{"formula": "hydroxylated α-Al2O3(0001), with 15.3 bridging OH per nm²", "case": "C atom (bonded to 3 H and N; one of 3 alike) of intact adsorbed AlH3(NMe3), coverage 0.73 per nm²", "xc": "HSE06 ΔSCF on r2SCAN+rVV10 geometries", "remark": "its lab check passed, but had no case like this", "core-level C 1s binding energy (from the vacuum level of the adsorbate-free surface, calibrated to one measured line) [eV]": 290.89}
{"formula": "bare monoclinic HfO2(-111)", "case": "C atom (bonded to 3 H and N; C-N 1.44 Å; one of 7 alike) of intact adsorbed Sn(NMe2)4, coverage 0.76 per nm²", "xc": "r2SCAN ΔSCF on r2SCAN+rVV10 geometries", "remark": "its lab check passed, but had no case like this", "core-level C 1s binding energy (from the vacuum level of the adsorbate-free surface, calibrated to one measured line) [eV]": 290.17}